* Co$_3$NiSi$_8$ (C2/m, No. 12), (001) biaxial strain, ε$_∥$ = +1%, ε$_⊥$ = 0: DFT (PBEsol) DOS near E$_F$ (about ±0.4 eV) 0.273 states/eV per atom, E$_{strained}$ − E$_{unstrained}$ 3.173 meV per atom, mean in-plane stress (negative in compression) 4.074 GPa
* Ru2Cl3Br3 (Pm), +0.5% biaxial strain in the (001) plane: PBE+D3(BJ) (remark: doubtful) DOS near E$_F$ (about ±0.4 eV) 0.593 states/eV per atom
* NbMnC (Pnc2, No. 30): DFT (PBEsol) DOS near E$_F$ (about ±0.4 eV) 0.706 states/eV per atom, DOS spin polarization near E$_F$ 17.59 %, max. atomic spin moment m$_s$ 1.460 μ_B
* PdNi$_6$Cu$_2$Sn$_3$ (P-3m1, No. 164), (0001) biaxial strain, ε$_∥$ = -4.5%, ε$_⊥$ = 0: DFT (PBE) DOS near E$_F$ (about ±0.4 eV) 0.500 states/eV per atom
* ordered Hf$_{0.625}$Zr$_{0.375}$Si (C2, No. 5): vdW-DF-cx DOS near E$_F$ (about ±0.4 eV) 0.314 states/eV per atom
* TaWMo$_2$Se$_8$ (Pmm2, No. 25), (010) biaxial strain, ε$_∥$ = +3%, ε$_⊥$ = 0: GFN1-xTB (tight binding) DOS near E$_F$ (about ±0.4 eV) 0.311 states/eV per atom, E$_{strained}$ − E$_{unstrained}$ 18.13 meV per atom, mean in-plane stress (negative in compression) 4.733 GPa
* NbSeTe (P-6m2, No. 187), ordering with P-6m2 symmetry, 5% of pairs unlike: DFT-LDA (remark: doubtful) DOS near E$_F$ (about ±0.4 eV) 0.773 states/eV per atom
* Hf$_3$Zr$_3$AlGe (R-3, No. 148): LAK DOS near E$_F$ (about ±0.4 eV) 1.026 states/eV per atom
* CoAg (P6$_3$/mmc, No. 194), ferromagnetic configuration: PW91+SOC DOS near E$_F$ (about ±0.4 eV) 1.101 states/eV per atom, max. atomic spin moment m$_s$ 1.842 μ_B
* YScTa$_2$Ga$_4$As$_4$ (C222, No. 21), +1% strain applied along the [100] axis: DFT (PBE) DOS near E$_F$ (about ±0.4 eV) 0.428 states/eV per atom
* In$_3$Cu$_5$O$_4$ (Cm, No. 8): PW91 (remark: doubtful) DOS near E$_F$ (about ±0.4 eV) 0.204 states/eV per atom
* Cu$_7$AuIn$_4$ (P2/m, No. 10): DFT-LDA DOS near E$_F$ (about ±0.4 eV) 0.238 states/eV per atom
* Hf$_2$Nb$_2$Mo$_2$C$_5$ (Cm, No. 8), (001) biaxial strain, ε$_∥$ = +1.6%, ε$_⊥$ = 0: r2SCAN meta-GGA DOS near E$_F$ (about ±0.4 eV) 0.340 states/eV per atom, E$_{strained}$ − E$_{unstrained}$ 10.40 meV per atom, mean in-plane stress (negative in compression) 8.235 GPa
* Zr$_3$CN$_2$ (C2/m, No. 12): DFT (PBEsol) DOS near E$_F$ (about ±0.4 eV) 0.274 states/eV per atom
* CdGeAs$_2$ (Amm2, No. 38), biaxially strained by -2% in the (001) plane: r2SCAN meta-GGA DOS near E$_F$ (about ±0.4 eV) 0.247 states/eV per atom
* Ba$_2$Cu$_3$O$_4$Cl$_2$ (I4/mmm, No. 139), [001], [100] shear strain component = +1.5%: DFT (PBEsol) DOS near E$_F$ (about ±0.4 eV) 0.294 states/eV per atom, E$_{strained}$ − E$_{unstrained}$ 0.126 meV per atom, shearing stress 0.215 GPa
* AuAg12In3 (Pmmm): r2SCAN meta-GGA DOS near E$_F$ (about ±0.4 eV) 0.281 states/eV per atom
* Ca$_2$V$_2$O$_5$ (Pbam, No. 55): DFT (PBE) (remark: not the ground state) DOS near E$_F$ (about ±0.4 eV) 0.520 states/eV per atom, DOS spin polarization near E$_F$ 58.59 %, max. atomic spin moment m$_s$ 1.538 μ_B
* InB$_2$N$_3$ (P6$_3$/mmc, No. 194): r2SCAN+rVV10 DOS near E$_F$ (about ±0.4 eV) 0.388 states/eV per atom
* Zr$_2$WSiO$_8$ (R3m, No. 160), ε = +2.25% along [0001], all other strain components zero: r2SCAN meta-GGA (remark: doubtful: the average over energy may be far from the value at the Fermi level itself, and can even change the other way) DOS near E$_F$ (about ±0.4 eV) 0.339 states/eV per atom
* Sn2Sb2Te5 (P-1): DFT (PBE) DOS near E$_F$ (about ±0.4 eV) 0.268 states/eV per atom
* TiRuO4 (P-421m), +1% biaxial strain in the (100) plane, other dimensions held: r2SCAN meta-GGA DOS near E$_F$ (about ±0.4 eV) 0.498 states/eV per atom, E$_{strained}$ − E$_{unstrained}$ 3.172 meV per atom, mean in-plane stress (negative in compression) 5.244 GPa
* HfVO$_4$ (Pc, No. 7): DFT (PBEsol) DOS near E$_F$ (about ±0.4 eV) 0.354 states/eV per atom, DOS spin polarization near E$_F$ 97.44 %, max. atomic spin moment m$_s$ 0.759 μ_B
* Ti$_3$Ta$_2$Al$_{11}$ (P4mm, No. 99): DFT (PBE) DOS near E$_F$ (about ±0.4 eV) 0.408 states/eV per atom